Calculations on a hydroxyl's O at interstitial H (charge +1) in amorphous InGaZnO4 of low density (4.75 g/cm³) with r2SCAN with half a core hole (remark: such values missed their lab check; a learned potential made the glass; some sites include a lasting rearrangement of the glass) yield a shift of the onset of the O K-edge absorption (relative to the same atom without the defect, mean over the 3 sites where it's bonded to 2 In) of 2.16 eV, an O K-edge onset shift relative to the same atom without the defect, averaged over the 3 sites bonded to 2 In and 1 Zn of 2.37 eV, an O K-edge onset shift relative to the same atom without the defect, averaged over the 6 sites bonded to 1 In and 2 Zn of 2.26 eV, a ⟨ΔE_centroid⟩ (O K-edge XAS, same atom with defect minus without, mean over 16 sites) of 1.32 eV, a shift in the centre of gravity of the O K-edge absorption with respect to the same atom in the absence of the defect, minimum across 16 sites of 1.00 eV and an O K-edge XANES centroid shift vs. the same atom without the defect (max of 16 sites) of 2.06 eV.